Computed values

crystal & symmetry & case & theory & remark & result \\
\hline
In-Zn-O in the amorphous phase (In:Zn at. ratio 1:3) & - & In atom (neighbours O at 2.08, 2.12, 2.14, 2.19 and 2.28 Å; nearest metal Zn at 3.06 Å; 5.3 Å from the defect) at an O vacancy (charge +1; the missing O was bonded to 2 In and 2 Zn; nearest metals In at 2.0 Å, Zn at 2.4 Å, In at 2.5 Å, Zn at 2.7 Å and Zn at 2.8 Å) & HSE06 on r2SCAN geometries & not checked against measurements; a learned potential made the glass; it may ionize in a larger cell; this method's Ga and In couplings were 30 to 70% too small in two measured radicals; the isotropic part lacks core polarization; this form is never the stable one in HSE06 & Fermi contact term for ¹¹⁵In 146 MHz; ¹¹⁵In hyperfine coupling tensor principal component (smallest in magnitude) 143 MHz; ¹¹⁵In hyperfine interaction along the principal axis of second-strongest coupling 143 MHz; largest-magnitude eigenvalue of the In-115 hyperfine matrix 152 MHz \\
MFM capacitor at V = 0 (film: Pca21 Hf$_{0.5}$Zr$_{0.5}$O$_{2}$ (001), both electrodes: Mo (110)) & - & 8 cation planes thick, ordered alloy, bcc Mo strained to fit the film, abrupt single-domain model, polarization counted from cubic fluorite, with Nb in place of all the outermost cations and 1/2 O added for each outermost cation at its top interface, polarized away from the top interface, planes counted from the interface that the polarization points away from & r2SCAN+rVV10 & not checked against measurements & average Bader charge of the cations in cation plane 1 2.47 e; average Bader charge of the cations in cation plane 2 2.67 e; average Bader charge of the cations in cation plane 3 2.67 e; average Bader charge of the cations in cation plane 4 2.67 e; average Bader charge of the cations in cation plane 5 2.67 e; average Bader charge of the cations in cation plane 6 2.67 e \\
Y(MeCp)3 adsorbed on bare Cu(111) & - & molecular adsorption, coverage 0.67 nm⁻² & r2SCAN+rVV10 & - & shortest adsorbate–surface C–Cu distance 2.40 Å; largest change in Y–C bond distance upon adsorption 0.095 Å; largest-magnitude change in C-C bond length on adsorption (signed) 0.019 Å \\
a-HfO$_{2}$ on a-SiO$_{2}$ & - & O atom (bonded to 2 Si at 1.62 to 1.69 Å and 1 Hf at 2.40 Å; 2.5 Å from the defect's centre; 0.8 Å into the amorphous SiO2 from the interface) at an O vacancy with added F (charge +1; 0.1 Å into the amorphous HfO2 from the interface) in a stack & HSE06 & one small model of the interface & O IAO charge (ground state) -0.89 e \\
SnCl$_{4}$ on NH-terminated TiN(111), with 1 ML NH in the next-layer N sites & - & molecular adsorption, coverage 1.08 nm⁻² & r2SCAN+rVV10 & an idealized termination; at best metastable, as a reacted form is lower in r2SCAN+rVV10 & surface deformation energy 0.52 eV; adsorbate strain energy (distortion/interaction analysis) 4.56 eV; interaction energy between the deformed adsorbate and the deformed surface -6.57 eV; nonlocal dispersion contribution to the adsorption energy -0.52 eV; ΔZPE of adsorption -0.02 eV; highest harmonic ν̃ of the adsorbate 232 1/cm \\
gaseous RuHCl & - & name: chlorohydridoruthenium & CCSD(T)//ωB97X-D3(BJ) & not checked against measurements; a ground state's spin is unsure & vertical ionization potential 9.74 eV; IE_ad 8.50 eV; electron affinity (vertical) 2.17 eV; EA_ad 2.27 eV \\
amorphous InGaZnO_x (In/Ga/Zn molar ratio 3/1/1) & - & In atom (neighbours O at 2.03, 2.16, 2.16, 2.16 and 2.20 Å; nearest metal In at 2.98 Å; 2.66 Å from the defect) at an O vacancy (charge +1; the missing O was bonded to 3 In; nearest metals In at 1.9 Å, In at 2.1 Å, In at 2.7 Å, Zn at 3.2 Å and In at 3.6 Å) & LAK on r2SCAN geometries & not checked against measurements; a learned potential made the glass; the isotropic part lacks core polarization; this form is never the stable one in HSE06 & Fermi contact term for ¹¹⁵In -21.7 MHz; ¹¹⁵In hyperfine coupling tensor principal component (smallest in magnitude) -20.7 MHz; ¹¹⁵In hyperfine interaction along the principal axis of second-strongest coupling -21.7 MHz; largest-magnitude eigenvalue of the In-115 hyperfine matrix -22.6 MHz \\
silicon solute at the Σ11[1-10](113) symmetrical tilt grain boundary in face-centered cubic aluminum & - & solute on the Al site 1.3 Å away from the interface plane, boundary area of 0.93 nm² per solute atom & r2SCAN & this method missed its lab check & segregation energy ΔE$_{seg}$ from a bulk Al substitutional site (negative if bound) -0.16 eV \\
elemental silver (Ag) & Fm-3m & atomic Cl adsorbate on the (111)-oriented surface, unreconstructed vicinal (332), close-packed B-type steps (triangular microfacet), terrace width 13.2 Å, one Cl per 8.6 Å of step length, Cl in an fcc site at the step, bound to 2 step-edge and 1 terrace Ag & PBEsol & - & z − z(unrelaxed step edge) 1.86 Å; signed horizontal distance from the ideal, unrelaxed step edge (downhill positive) -0.59 Å; minimum Cl-Ag distance 2.53 Å \\
InCa & I4/mmm & after r2SCAN structural relaxation & r2SCAN & - & Fermi velocity averaged over the Fermi surface 6.96 ×10⁵ m/s \\
model SiOCH: methylated a-SiO$_{2}$, 2.8 Si-CH$_{3}$ nm⁻², 1.4 OH nm⁻² & - & reaction O-H* + Si3H8 → O-SiH2(SiH3)* + SiH4, supercell area of 1.45 nm² & HSE06-D3(BJ)//r2SCAN+rVV10 & r2SCAN+rVV10 missed its lab check on barriers; one patch of a glass that a learned potential made; the slab may have a lower form & activation barrier relative to the adsorbed state 1.84 eV; transition-state energy relative to the separated reactants 1.17 eV \\
antipolar orthorhombic (Pbca) ZrO2 with Sc on 6.25% of the cation sites and compensating vacancies on 1.56% of the O sites & - & clamped to the polar phase's (001) plane at -2% biaxial strain, in its own lowest orientation, one quasi-random Zr30Sc2O63 cell & HSE06 on r2SCAN+rVV10 geometries & not checked against measurements & energy relative to the polar orthorhombic Pca2_1 film -32.0 meV per formula unit \\